Simulation summary

compound, symmetry, functional, result
NaCu2(SeO4)2(OH)2, "C2/m, No. 12", r2SCAN shifted to the HSE06 gap, "refractive index (589 nm, 24° from c) 1.91; real part of the refractive index at 589 nm with the electric field 54° off the a axis 2.24"
La(SeO3)2, P21/c, r2SCAN shifted to the HSE06 gap, refractive index n (λ = 589 nm) 1.51
potassium bismuth fluoride (K3BiF7), "Cm, No. 8", r2SCAN shifted to the HSE06 gap, "real part of the refractive index for E ∥ b at 589 nm 1.47; refractive index (589 nm, 25° from c) 1.48; real part of the refractive index at 589 nm with the electric field 13° off the a axis 1.48"
bismuth magnesium fluoride (BiMgF6), "R-3, No. 148", r2SCAN shifted to the HSE06 gap, RI at 589 nm (polarization ⊥ c) 1.58; refractive index at 589 nm for light polarized along c 1.25
sodium cerium iodide (Na3CeI6), "C2, No. 5", r2SCAN+U shifted to the HSE06 gap, index of refraction at 589 nm for light polarized perpendicular to the ab-plane 1.79; refractive index n_a at 589 nm 1.80; real part of the refractive index for E ∥ b at 589 nm 1.80
barium strontium rhenium oxide (Ba2SrReO6), "R-3, No. 148", r2SCAN shifted to the HSE06 gap, refractive index n (λ = 589 nm) 0.25
cesium cerium plutonium selenide (Cs3CePu2Se6), "C2/m, No. 12", r2SCAN+rVV10 shifted to the HSE06 gap, refractive index at 589 nm nearly normal to the ab plane 2.10; real part of the refractive index at 589 nm with the electric field 5° off the a axis 2.27; real part of the refractive index for E ∥ b at 589 nm 2.29
RuHBr4, "C2/c, No. 15", r2SCAN+rVV10 shifted to the HSE06 gap, refractive index n (λ = 589 nm) 2.17
monoclinic lanthanum vanadite, -, r2SCAN+U shifted to the HSE06 gap, refractive index at 589 nm for light polarized along c 2.26; real part of the refractive index for E ∥ b at 589 nm 2.26; refractive index n_a at 589 nm 2.65
rubidium silver iodide (RbAgI4), "C2/m, No. 12", r2SCAN+rVV10 shifted to the HSE06 gap, refractive index n (λ = 589 nm) 3.22
V3TeBr4Cl3, P1, r2SCAN+U+rVV10 shifted to the HSE06 gap, "real part of the refractive index at 589 nm with the electric field 25° off the a axis 2.25; refractive index (589 nm, 54° from c) 2.47; refractive index for 589 nm light polarised at an angle of 35° to the b-axis 2.85"
sodium cerium bismuth sulfide (Na2CeBiS4), "P2/m, No. 10", r2SCAN shifted to the HSE06 gap, index of refraction at 589 nm for light polarized perpendicular to the ab-plane 2.27; refractive index n_a at 589 nm 2.42; real part of the refractive index for E ∥ b at 589 nm 2.45
ZrI2Cl, Amm2, r2SCAN+rVV10 shifted to the HSE06 gap, refractive index n (λ = 589 nm) 1.74
LiMn2O2(SO4)2, "P1, No. 1", r2SCAN+U shifted to the HSE06 gap, refractive index n (λ = 589 nm) 1.53
rubidium silver fluoride (Rb2Ag2F7), "P-1, No. 2", r2SCAN shifted to the HSE06 gap, refractive index n (λ = 589 nm) 1.05
rubidium scandium bromide (RbSc2Br6), "C2/m, No. 12", r2SCAN+rVV10 shifted to the HSE06 gap, refractive index n (λ = 589 nm) 1.49